First-principles data

amorphous HfO$_2$ surface bearing 6.7 OH groups per nm², reaction SiMe2(nOct)(NMe2) → SiMe2(nOct)* + NMe2* (SiMe2(nOct)(NMe2) = (dimethylamino)dimethyl(octyl)silane), 2.39 nm² cell / rev-vdW-DF2//r2SCAN+rVV10 (remark: not checked against measurements; one patch of a glass that a learned potential made; other bonds change too) / ΔE, separated reactants → adsorbed products -0.68 eV
bare TiN(100), MoO2Cl2 adsorbed on a full inhibitor layer of methanesulfonic acid (bound by MeSO3H → CH3SO3* + ½ H2; 5.6 per nm²), less one molecule per cell,, 1.78 nm² cell / transition-state theory on rev-vdW-DF2//r2SCAN+rVV10 (remark: not checked against measurements; its electronic state is in doubt; with estimated vibrations) / Arrhenius E$_{des}$ for intact molecular desorption at 400 °C 1.12 eV / lg(k$_{des}$/s⁻¹), molecular desorption, T = 250 °C 8.3 / lg(k$_{des}$/s⁻¹), molecular desorption, T = 400 °C 10.7 / lg(k$_{des}$/s⁻¹), molecular desorption, T = 550 °C 12.2
amorphous SiO$_2$ surface bearing 4.1 OH groups per nm², HfCl4 adsorbed on a full inhibitor layer of (tert-butyl)(dimethylamino)dimethylsilane (bound by SiMe2(tBu)(NMe2) + H* → SiC6H15* + C2H7N; 2.1 per nm²), 1.45 nm² cell / transition-state theory on rev-vdW-DF2//r2SCAN+rVV10 (remark: not checked against measurements; one patch of a glass that a learned potential made; the slab has a lower form; with estimated vibrations) / Arrhenius E$_{des}$ for intact molecular desorption at 250 °C 0.53 eV / lg(k$_{des}$/s⁻¹), molecular desorption, T = 150 °C 11.4 / lg(k$_{des}$/s⁻¹), molecular desorption, T = 250 °C 12.6
clean (110) surface of tungsten, dichlorobis(cyclopentadienyl)hafnium adsorbed on a full inhibitor layer of aniline (bound by aniline → C6H6N* + ½ H2; 2.7 per nm²), 1.48 nm² cell, gas at 10 Pa / transition-state theory on rev-vdW-DF2//r2SCAN+rVV10 (remark: not checked against measurements; with estimated vibrations) / common logarithm of the fraction of sites occupied by the intact molecule at equilibrium at 250 °C, disregarding reactions -7.1